Cs2SnCl5Br [I4mm, no. 107] (at the lattice parameters of Cs2GeCl5Br) was studied in DFT (PBEsol) (remark: doubtful), where its directionally averaged hole effective mass (harmonic mean) equals 1.174 m_e. cotunnite HfO2 (+3% (001) biaxial strain) was studied in GLLB-SC, where its directionally averaged hole effective mass (harmonic mean) equals 1.003 m_e. Within SOGGA11, HMnOI [Cmc21, no. 36] is found to have a directionally averaged hole effective mass (harmonic mean) of 0.616 m_e and a maximum local spin moment of 4.523 μB. C16H4F10N4 [P-1, no. 2] (pressurized to 4 GPa) was studied in rVV10 (remark: doubtful), where its directionally averaged hole effective mass (harmonic mean) equals 2.199 m_e.